Simulation summary

When L12 ZrAl3 (Pm-3m, cubic) is calculated with r2SCAN meta-GGA, the Zr 4d orbital occupancy per atom is 3.6, the centre of gravity of the occupied Zr 4d states with respect to the Fermi energy is -2.81 eV, the Al 3p orbital occupancy per atom is 2.1 and the centre of gravity of the occupied Al 3p states with respect to the Fermi energy is -4.08 eV.
When NiRu3Sb12 (R-3, rhombohedral) is calculated with r²SCAN+rVV10, the density of electronic states at εF is 0.64 per eV per atom.
When TmCd2SbO6 (R3) is calculated with HSE06 hybrid DFT (remark: 4f levels left out), the calculated energy gap is 3.47 eV.
We ran r²SCAN+rVV10 on Ba2TeS (R-3m, rhombohedral) and found that its calculated Eg^dir is 2.21 eV and its bandgap calculated with spin–orbit coupling (SOC) is 1.65 eV.